Within r2SCAN+U+rVV10, MoBrCl₃ (P-1, triclinic) is found to have a ΔEf of -0.92 eV atom⁻¹.

Cs2Rb2Ni3In5 (P-3m1) was studied in DFT-r2SCAN, where its ΔEf equals -0.19 eV atom⁻¹.

Within r2SCAN+rVV10, CuAuI₂ (P2₁/m, monoclinic) is found to have a ΔEf of -0.03 eV atom⁻¹.

Within DFT-r2SCAN, VMnRu2 (Fm-3m) is found to have a ΔEf of -0.29 eV atom⁻¹.